Calculated properties

crystal; symmetry; theory; result
Tl4Ba3O9; R3; r2SCAN meta-GGA; "per-atom electron population of the occupied Tl(6s) states 0.8; occupied Tl 6s band center relative to the valence band maximum -5.26 eV; per-atom electron population of the occupied Tl(6p) states 0.8; occupied Tl 6p band center relative to the valence band maximum -2.82 eV; per-atom electron population of the occupied Ba(5p) states 5.9; occupied Ba 5p band center relative to the valence band maximum -11.18 eV"
Zn3TeO6; R-3; r2SCAN shifted to the HSE06 gap; "RI (long-wavelength limit) 1.93; high-frequency dielectric constant 3.71; n(589 nm) 1.96; static electronic birefringence 0.004; optical birefringence at 589 nm 0.004; reciprocal dispersive power 35"
HfSiTe4; Cmc21, #36; r2SCAN+rVV10; "hole DOS effective mass 0.58 mₑ; hole effective density of states (Nv) at 300 K 1.1e+19 cm⁻³; energy spacing of the two uppermost valence bands 0.23 eV"
Cs2RbTl3I6; C2/m, #12; r2SCAN+rVV10; "average Bader volume of Cs 41.1 Å^3; average Bader volume of Rb 31.3 Å^3; average Bader volume of Tl 35.0 Å^3; average Bader volume of I 57.4 Å^3"
BaNiRu2O8; C2/m; r2SCAN+U; "distance to the convex hull 88 meV per atom; mass per unit volume 4.73 g/cm3"
NaHoS2; R-3m, #166; r2SCAN meta-GGA; "hole eff. mass (ab plane) 0.74 mₑ; c-axis hole effective mass 3.0 mₑ"
LaMgZn11; C2/m, #12; r2SCAN meta-GGA; N(E_F) 0.21 per eV per atom
B2 LuMg; -; r2SCAN meta-GGA; "Lu 5d PDOS at E_F (states/eV/Lu atom) 1.62; Lu 4f PDOS at E_F (states/eV/Lu atom) 0.001"
LiSr2CuAs2; P-6m2, #187; r2SCAN shifted to the HSE06 gap; "calculated absorption onset energy minus bandgap 0.06 eV; absorption threshold for vertical transitions at α = 10 μm⁻¹ 2.63 eV; α at 589 nm (direct transitions only) 6.3 per μm; η_max of an ideal 0.5 μm thick solar cell (direct transitions only) 30.6 %"
CaPd4ZnSn2; R-3m, #166; r2SCAN meta-GGA; formation enthalpy -0.61 eV per atom
MgCdS2; R3m, #160; GW (G0W0 from r2SCAN); calculated band-gap energy 3.47 eV
Ti2MoGa; P4/mmm; r2SCAN meta-GGA; "shear modulus 61.8 GPa; modulus of elasticity 163 GPa; Poisson's ratio ν 0.32; mass per unit volume 6.89 g/cm3; modulus of hydrostatic compression 151 GPa; universal anisotropy index A^U 0.07"
Ca2ZnAl3; Cm; r2SCAN meta-GGA; "mean Bader effective charge Q_B of Ca 1.32 e; mean Bader effective charge Q_B of Zn -1.21 e; mean Bader effective charge Q_B of Al -0.48 e"
Mg14AlSi; Amm2, #38; r2SCAN meta-GGA; mean atomic volume 21.4 Å^3/atom
C6H4AgN3O3; P21/c, #14; r2SCAN+rVV10; formation enthalpy -0.02 eV per atom
MnI2; P-3m1; r2SCAN+U+rVV10; total magnetic moment per atom 0.00 Bohr magnetons per atom
C12H12CoN8; P21/c, #14; r2SCAN+rVV10 shifted to the HSE06 gap; "refractive index at 589 nm for light polarized at 9° to a 1.71; index of refraction along b at a wavelength of 589 nm 1.77; refractive index approximately perpendicular to (001) at a wavelength of 589 nm 2.29"
Sc2FePd; P4/mmm, #123; r2SCAN meta-GGA; "V_zz at the Pd nucleus -5.33 ×10²¹ V/m²; EFG asymmetry parameter η at the Pd site 0.00; magnitude of the Pd quadrupole coupling constant 85.0 MHz; highest Pd NQR frequency 25.5 MHz"
CaRuO4F; C2/m, #12; r2SCAN meta-GGA; T_CW -23 K
YInTeS; R3m, #160; r2SCAN+rVV10 shifted to the HSE06 gap; "real part of the refractive index at 589 nm with the electric field perpendicular to c 3.35; n_c(589 nm) 3.84"
C9H6AuClN3PS3; P-1, #2; r2SCAN+rVV10; "V_zz at the P nucleus -7.39 ×10²¹ V/m²; EFG asymmetry parameter η at the P site 0.08; V_zz at the Cl nucleus 15.7 ×10²¹ V/m²; EFG asymmetry parameter η at the Cl site 0.08; magnitude of the Cl quadrupole coupling constant 31.0 MHz; highest Cl NQR frequency 15.5 MHz"
LiMg2Ir; Fm-3m; r2SCAN meta-GGA; "imaginary dielectric function ε_2 (interband only) at 0.5 eV 15; imaginary dielectric function ε_2 (interband only) at 0.75 eV 22; imaginary dielectric function ε_2 (interband only) at 1 eV 44; imaginary dielectric function ε_2 (interband only) at 1.25 eV 37; imaginary dielectric function ε_2 (interband only) at 1.5 eV 25; imaginary dielectric function ε_2 (interband only) at 2 eV 17"
AuGaSi; C2/m, #12; r2SCAN meta-GGA; N(E_F) including spin-orbit coupling 0.28 per eV per atom
Ba2CmTaO6; R-3; r2SCAN shifted to the HSE06 gap; "RI (long-wavelength limit) 2.04; high-frequency dielectric constant 4.16; n(589 nm) 2.08; static electronic birefringence 0.017; optical birefringence at 589 nm 0.019; reciprocal dispersive power 34"